{"formula": "an interstitial O2 molecule in amorphous InGaZnO4 of low density (5.53 g/cm³)", "case": "at a site beside a void where it rests at charge 0 as a triplet O2 molecule, with O bonded to no metal, and O bonded to no metal, Fermi level at the conduction band minimum, against O2 gas", "xc": "HSE06 (relaxed in HSE06)", "remark": "a learned potential made the glass; not checked against measurements, and a related check on crystals missed; without dispersion; one site in one model; includes a lasting rearrangement of the glass", "formation energy in charge state -2 [eV]": -0.41}